Compound  Space group  System  Functional  Remark  γ_surf [J/m2]
Mn2Fe2Co(11-20) surface  R3m  d_slab = 7.3 Å  GGA-PBEsol  doubtful  3.2
MgZn4Se4Te(010) surface  Imm2  d_slab = 4.1 Å  LDA  doubtful: it includes the strain energy of another functional's geometry  0.5
HfV2B6(10-10) surface  P6/mmm  d_slab = 13.7 Å  GGA-PBEsol  -  3.7
CaZnP  C2/m  (001) surface, 12.5 Å film  PBEsol+D3(BJ)  doubtful: it includes the strain energy of another functional's geometry  0.8